Simulation summary

[AM05] Ti4Ga2Sn5Ge (Cm, #8) (remark: doubtful: it includes the strain energy of another functional's geometry): formation energy = -0.33 eV per atom
[PET-MAD-S 1.6 (machine-learned potential)] Ag9Pt (Pmmm, #47): formation energy = 0.00 eV per atom
[r2SCAN+rVV10] CsRhS2 (R3m, #160) (remark: doubtful: it includes the strain energy of another functional's geometry): formation energy = -0.94 eV per atom
[r2SCAN] TiWPtCu (Pm, #6): formation energy = -0.25 eV per atom